Computed values

Crystal & Space group & System & Method & Remark & Result \\
\hline
Sb2Te3 on SnS2 & - & - & HSE06 with r2SCAN's spin-orbit shift & unreliable, as it has next to no gap & calculated bandgap of SnS2 2.46 eV; calculated bandgap of Sb2Te3 0.718 eV \\
HfS2/MoS2 heterobilayer & - & - & r2SCAN+rVV10 with HSE06 band edges & - & ΔEc (HfS2 relative to MoS2) -0.696 eV \\
R-3m Bi3Se4(0001) on Pnma GaO2H(100) & - & - & r2SCAN+rVV10 with HSE06 band edges & this method failed a lab check: a barrier's change between two metals on one substrate & n-type SBH 1.73 eV; p-type SBH 3.79 eV \\
ordered Mg0.75Zn0.25Te & No. 215 & - & DFT (r2SCAN) & - & heat of formation -0.92 eV/atom \\
PtTe2/MgAl2S4 heterobilayer & - & - & r2SCAN+rVV10 & - & interlayer adhesion energy 12.7 meV/Å²; vdW gap width 3.63 Å; interfacial dipole 0.165 eV \\
RuO2(110) covered by Dy(0001) & - & - & r2SCAN+rVV10 & - & work of separation W_sep 5.69 J m⁻²; closest atomic contact across the interface 2.11 Å; contact potential difference V_CPD -2.11 eV \\
WSe2(0001) covered by As2Se3(010), fit 2 & - & - & r2SCAN+rVV10 & - & work of separation W_sep 0.287 J m⁻²; closest atomic contact across the interface 3.30 Å; interfacial dipole 0.0310 eV \\
InSb(110) covered by KLaTe2(10-14) & - & - & r2SCAN+rVV10 & - & work of separation W_sep 0.424 J m⁻²; closest atomic contact across the interface 3.01 Å; interfacial dipole -0.720 eV \\
La-terminated La2SiO5(010)/Ni(111) interface & - & - & r2SCAN+rVV10 & this method failed a lab check: a work of adhesion's change between two substrates & work of separation W_sep 1.22 J m⁻²; work of adhesion (limited to the metal's work of cohesion) 1.22 J m⁻²; equilibrium contact angle 120 deg \\
Na2Cd3Cl8 & R-3m & - & DD-RSH-CAM with spin-orbit coupling & - & calculated energy band gap 7.14 eV \\
Pm-3m Pd3Sn(100) on R3c BaB2O4(11-20) & - & - & r2SCAN+rVV10 & this method failed a lab check: work of separation & work of separation W_sep 0.843 J m⁻² \\
Im-3m Ta(110) on Pnma SrGd2O4(100), fit 2 & - & - & r2SCAN+rVV10 & - & closest atomic contact across the interface 1.97 Å; interfacial dipole 2.89 eV \\
Ni3Si(100)/Cu2ZnGeS4(001) interface & - & - & r2SCAN+rVV10 with HSE06 band edges & this method failed a lab check: a barrier's change between two metals on one substrate & n-type SBH 1.02 eV; p-type SBH 0.637 eV \\
Pm-3m CsPbCl3(100) on P4/nmm SmSF(001) & - & - & r2SCAN+rVV10 with HSE06 band edges & 4f levels left out & ΔEv (CsPbCl3 relative to SmSF) 0.498 eV; ΔEc (CsPbCl3 relative to SmSF) 0.0119 eV \\
SiO2(101) [I-42d] covered by Au(111) & - & - & r2SCAN+rVV10 & - & closest atomic contact across the interface 2.17 Å \\
P63/mmc MoTe2(0001) on R-3m MgAl2Se4(0001) & - & - & r2SCAN+rVV10 & - & work of separation W_sep 0.244 J m⁻²; closest atomic contact across the interface 3.77 Å; interfacial dipole 0.0541 eV \\
film of K2Se3(110) on Li3P(10-10) & - & - & r2SCAN+rVV10 with HSE06 band edges & - & ΔEv (K2Se3 relative to Li3P) 0.00883 eV; ΔEc (K2Se3 relative to Li3P) 0.207 eV \\
R-3m RbLaO2(0001) on Fm-3m CaF2(111) & - & - & r2SCAN+rVV10 & - & work of separation W_sep 0.177 J m⁻²; closest atomic contact across the interface 3.26 Å; interfacial dipole -0.0620 eV \\
film of TlI(010) on InP(110) & - & - & r2SCAN+rVV10 with HSE06 band edges & - & ΔEv (TlI relative to InP) -0.471 eV; ΔEc (TlI relative to InP) 0.397 eV \\
LaSn3(100) covered by Cr3C(001) & - & - & r2SCAN+rVV10 & - & work of separation W_sep 3.37 J m⁻²; closest atomic contact across the interface 2.60 Å; contact potential difference V_CPD -0.0413 eV \\
film of Cu2GeSe3(010) on SrNb2O6(010), fit 2 & - & - & r2SCAN+rVV10 with HSE06 band edges & - & ΔEv (Cu2GeSe3 relative to SrNb2O6) 2.76 eV; ΔEc (Cu2GeSe3 relative to SrNb2O6) -1.27 eV \\
NaF(110)/W(110) interface & - & - & r2SCAN+rVV10 & this method failed a lab check: a work of adhesion's change between two substrates & work of separation W_sep 0.820 J m⁻²; work of adhesion (limited to the metal's work of cohesion) 0.823 J m⁻²; equilibrium contact angle 142 deg \\
YMgSn2 & I-42m & element: Sn & r2SCAN, calibrated & - & isomer shift δ(¹¹⁹Sn) 2.05 mm/s \\
Ga contact on Ga2AsP(110) & - & - & r2SCAN with HSE06 band edges & this method failed a lab check: a barrier's change between two contacts on one III–V crystal; this method failed a lab check: a barrier's change between two nitrides or other such compounds on Si or Ge & n-type SBH 1.25 eV; p-type SBH 0.562 eV \\